First-principles data

Within r²SCAN, a neutral La vacancy (8-fold site) in La2CoGe2 [C2/m] (30-atom cell) is found to have a density of states within about 0.4 eV of the Fermi level of 0.824 states/eV per atom.
A neutral phosphorus antisite on the ruthenium site in tetragonal EuRu2P2 [I4/mmm, tetragonal] (periodic cell with 25 atoms) was studied in GGA-PBEsol, where its density of states within about 0.4 eV of the Fermi level equals 1.300 states/eV per atom, its spin polarisation near the Fermi level equals 69.01 %, its net spin moment of the cell equals 33.71 μB and its largest spin moment on one atom equals 6.648 μB.
A neutral H interstitial in Ta6W5Ru [Immm] (24-atom cell) was studied in SOGGA, where its density of states within about 0.4 eV of the Fermi level equals 0.501 states/eV per atom.
Within mBEEF, In substituting for Sc in ScSnTe [P4/nmm] (1 in 8) is found to have a density of states within about 0.4 eV of the Fermi level of 0.483 states/eV per atom.
MoP [P3m1] was studied in HSE, where its density of states within about 0.4 eV of the Fermi level equals 0.335 states/eV per atom.
Within r²SCAN+SOC, tetragonal TaNb2Mo5 [I4/mmm, tetragonal] is found to have a density of states within about 0.4 eV of the Fermi level of 0.548 states/eV per atom.
Within r²SCAN+D3(BJ), Ti5Ge3 [P-31m] is found to have a density of states within about 0.4 eV of the Fermi level of 0.676 states/eV per atom.
Within HISS, a neutral vacancy on the carbon sublattice (next to 1 Nb and 5 Zr) in orthorhombic Zr3NbC4 [Cmmm, orthorhombic] (periodic cell with 32 atoms) is found to have a density of states within about 0.4 eV of the Fermi level of 0.174 states/eV per atom.
Within r²SCAN+D3(BJ), orthorhombic ordered TaMo0.5W0.5S4 [Pmm2, orthorhombic] is found to have a density of states within about 0.4 eV of the Fermi level of 0.414 states/eV per atom, a shear modulus (Hill average) of 36.29 GPa, a Young's modulus (Hill average) of 90.20 GPa, an energy of mixing from TaMoS4 and TaWS4 in the Pmma structure of -0.052 meV/atom and a Poisson's ratio (Hill average) of 0.243.
Strontium replacing yttrium (14-fold site) in tetragonal Y5Pd4In [P4/mmm, tetragonal] (on 1 of 20 sublattice sites) was studied in r²SCAN, where its density of states within about 0.4 eV of the Fermi level equals 0.580 states/eV per atom.
Nb2RhCo [P4/mmm] was studied in HSE, where its density of states within about 0.4 eV of the Fermi level equals 0.773 states/eV per atom.
Within HISS, Pd6Ga8Al [R-3] is found to have a density of states within about 0.4 eV of the Fermi level of 0.204 states/eV per atom.
tetragonal ScMn4Al8 [I4/mmm, tetragonal] was studied in TM, where its density of states within about 0.4 eV of the Fermi level equals 0.621 states/eV per atom.
triclinic As2SO [P-1, triclinic] was studied in r²SCAN+D3(BJ), where its density of states within about 0.4 eV of the Fermi level equals 0.096 states/eV per atom, its shear modulus (Hill average) equals 13.90 GPa, its Young's modulus (Hill average) equals 34.22 GPa, its highest zone-centre vibration of the computed cell equals 628.9 cm⁻¹ and its Poisson's ratio (Hill average) equals 0.231.
Within GGA-PBEsol, a neutral tin interstitial in tetragonal Mg4GaSn3 [P4/mmm, tetragonal] (periodic cell with 32 atoms) (remark: doubtful) is found to have a density of states within about 0.4 eV of the Fermi level of 0.431 states/eV per atom.
Within r²SCAN+rVV10, a neutral vacancy on the iron sublattice in tetragonal Sc4FeRh3 [I4/mmm, tetragonal] (periodic cell with 32 atoms) is found to have a density of states within about 0.4 eV of the Fermi level of 0.387 states/eV per atom.
Within vdW-DF2, neutral carbon in an interstitial position in tetragonal IrCu8 [I4/mmm, tetragonal] (periodic cell with 27 atoms) is found to have a density of states within about 0.4 eV of the Fermi level of 0.294 states/eV per atom.
Barium replacing calcium (next to 1 Ca, 12 Pt and 3 Sr) in monoclinic ordered Sr0.25Ca0.75Pt2 [Cm, monoclinic] (on 1 of 9 sublattice sites) was studied in optB88-vdW, where its density of states within about 0.4 eV of the Fermi level equals 0.557 states/eV per atom.
Cadmium replacing magnesium in trigonal MgYZn [P31m, trigonal] (on 1 of 9 sublattice sites) was studied in DFT-LDA, where its density of states within about 0.4 eV of the Fermi level equals 0.736 states/eV per atom.
Within r²SCAN, a neutral Zn-on-Rh antisite in MgRh4Zn2Ge [P4/mmm] (32-atom cell) is found to have a density of states within about 0.4 eV of the Fermi level of 0.226 states/eV per atom.
A neutral Te interstitial in HfTi4Se8Te2 [P-3m1] (45-atom cell) was studied in HSE06+D3(BJ), where its density of states within about 0.4 eV of the Fermi level equals 0.226 states/eV per atom.
Sulfur replacing selenium (site 2 of 2) in monoclinic ordered Ba2SeI0.5Br0.5 [P2/m, monoclinic] (on 1 of 8 sublattice sites) was studied in BEEF-vdW, where its density of states within about 0.4 eV of the Fermi level equals 0.475 states/eV per atom.
A neutral vacancy on the aluminum sublattice (site 3 of 3) in orthorhombic Ni6GaAl5 [Cmmm, orthorhombic] (periodic cell with 36 atoms) was studied in r²SCAN, where its density of states within about 0.4 eV of the Fermi level equals 0.491 states/eV per atom.
Silicon replacing bismuth in trigonal PtAgBi2 [P-3m1, trigonal] (on 1 of 18 sublattice sites) was studied in GAM, where its density of states within about 0.4 eV of the Fermi level equals 0.359 states/eV per atom.
A neutral vacancy on the tantalum sublattice (5-fold site) in monoclinic Sc2Ta3C4 [C2/m, monoclinic] (periodic cell with 27 atoms) was studied in HSE, where its density of states within about 0.4 eV of the Fermi level equals 0.238 states/eV per atom.
Within GGA-PBEsol, bismuth replacing niobium (7-fold site) in tetragonal Nb5Se4 [I4/m, tetragonal] (on 1 of 15 sublattice sites) is found to have a density of states within about 0.4 eV of the Fermi level of 0.552 states/eV per atom.
A neutral S vacancy (site 3 of 10) in NbW4S10 [Cm] (30-atom cell) was studied in rVV10, where its density of states within about 0.4 eV of the Fermi level equals 0.297 states/eV per atom.
Magnesium replacing nickel (site 1 of 2) in rhombohedral SrNi4O8 [R-3m, rhombohedral] (6.25% Mg doping) was studied in r²SCAN, where its density of states within about 0.4 eV of the Fermi level equals 0.427 states/eV per atom, its spin polarisation near the Fermi level equals 59.41 %, its net spin moment of the cell equals 5.999 μB and its largest spin moment on one atom equals 1.259 μB.
Within r²SCAN, ZrGa2 [Cmmm] is found to have a density of states within about 0.4 eV of the Fermi level of 0.333 states/eV per atom.
Within DFT-LDA, monoclinic NbMo3S7Se [Cm, monoclinic] is found to have a density of states within about 0.4 eV of the Fermi level of 0.307 states/eV per atom.
Platinum replacing palladium (site 2 of 5) in tetragonal Pd12AuSn3 [P4/mmm, tetragonal] (on 1 of 24 sublattice sites) was studied in SG4, where its density of states within about 0.4 eV of the Fermi level equals 0.751 states/eV per atom.
Within rVV10, Br substituting for S (site 4 of 8) in WMo2VS8 [P3m1] (1 in 24) is found to have a density of states within about 0.4 eV of the Fermi level of 0.182 states/eV per atom, a spin polarisation near the Fermi level of -20.36 %, a net spin moment of the cell of 1.31 μB and a largest spin moment on one atom of 0.393 μB.